First-principles data

compound	system	method	remark	energy vs. the AbBcBbA BcCaCcB stacking [meV per unit cell]	vertical distance between the nearest atomic planes of adjacent layers [Å]
parallel bilayer WSi$_2$N$_4$ at the midpoint between the AbBcBbA BcCaCcB and AbBcBbA CaAbAaC stackings	with +4% biaxial strain applied, stacking notation starts at the bottom, capitals mark anions	r2SCAN+rVV10	not checked against measurements	17.43	3.073